Calculated properties

rhodium niobium oxide RhNbO4 (space group I41md), (100)-oriented surface
functional: r²SCAN
ionization potential: 6.29 eV

cesium palladium sulfide Cs2Pd3S4 (space group Fmmm), (001)-oriented surface
functional: r²SCAN
ionization potential: 3.52 eV

cadmium aluminum bismuth telluride CdAlBiTe (space group Pmn21), (010)-oriented surface
functional: r²SCAN+rVV10
ionization potential: 4.76 eV

Zn5TeSe4 (space group I-4), (120)-oriented surface
functional: LDA
ionization potential: 5.67 eV

Gd2SnO5 (space group Pnma), (210) surface
functional: r²SCAN
ionization potential: 6.25 eV

scandium vanadium molybdenum oxide ScVMoO7 (space group P-1), (010)-oriented surface
functional: r²SCAN+U
ionization potential: 7.55 eV

Pb2BrCl3 (space group C2/m), (10-1)-oriented surface
functional: r²SCAN+rVV10
ionization potential: 7.34 eV

chalcopyrite InGaAs2, (110)-oriented surface
functional: r²SCAN+rVV10
ionization potential: 5.15 eV

cesium sodium gadolinium iodide Cs2NaGdI6 (space group Fm-3m), (110)-oriented surface
functional: r²SCAN
ionization potential: 6.11 eV

ScAlCO (space group P63mc), (10-10)-oriented surface
functional: r²SCAN
ionization potential: 4.15 eV

TlAgTe (space group Pnma), (100) surface
functional: r²SCAN
ionization potential: 4.31 eV

2H-AuAlO2, (10-10)-oriented surface
functional: r²SCAN
ionization potential: 4.78 eV

distrontium iridium tetroxide (space group Pbam), (111)-oriented surface
functional: r²SCAN
ionization potential: 2.65 eV

CsBe4(BO3)3 (space group Pnma), (100)-oriented surface
functional: r²SCAN
ionization potential: 6.18 eV

Hg5Te4Se (space group R3m), (11-20)-oriented surface
functional: r²SCAN
ionization potential: 5.14 eV

barium hafnium sulfide Ba4Hf3S10 (space group I4/mmm), (001)-oriented surface
functional: r²SCAN+rVV10
ionization potential: 4.46 eV